Calculated properties

Ag4IrCu (space group I422, tetragonal) | r2SCAN (remark: without LO-TO splitting) | ω_max(Γ): 271 cm⁻¹
NbSi5Mo2Ru4 (space group I4/mmm, tetragonal) | PET-OMAD-S (machine-learned potential) (remark: without LO-TO splitting) | ω_max(Γ): 407 cm⁻¹
Ag5ScF8 (space group C2/m) | PBEsol (remark: without LO-TO splitting) | ω_max(Γ): 470 cm⁻¹
Ag2CuAsSe4 (space group I-4, tetragonal) | PET-MAD-S 1.6 (machine-learned potential) (remark: without LO-TO splitting) | ω_max(Γ): 235 cm⁻¹
HgPb2Cl4 (space group C2/m, monoclinic), using the HgPb2Br4 cell parameters | r2SCAN (remark: without LO-TO splitting) | ω_max(Γ): 192 cm⁻¹
tetragonal YC2 (space group I4/mmm, tetragonal), +2% biaxial strain parallel to (001), zero out-of-plane strain | HISS (remark: without LO-TO splitting) | ω_max(Γ): 1780 cm⁻¹
MnCaSe2 (space group R-3m) | r2SCAN (remark: not the ground state; without LO-TO splitting) | ω_max(Γ): 230 cm⁻¹
CaMgPH (space group R-3m, rhombohedral) | SevenNet-l3i5 (machine-learned potential) (remark: without LO-TO splitting) | ω_max(Γ): 1091 cm⁻¹
KGaSn (space group P6_3/mmc, hexagonal) | r2SCAN (remark: without LO-TO splitting) | ω_max(Γ): 231 cm⁻¹
Mg2Sn2P3As (space group C2), +2.25% biaxial strain in the (001) plane | HSE06 (remark: without LO-TO splitting) | ω_max(Γ): 348 cm⁻¹
LuSbO4 (space group Cmmm, orthorhombic) | r2SCAN (remark: without LO-TO splitting) | ω_max(Γ): 771 cm⁻¹
Ca4B2O6BrCl (space group P3m1, trigonal) | MACE-MPA-0+D3(BJ) (machine-learned potential) (remark: without LO-TO splitting) | ω_max(Γ): 1238 cm⁻¹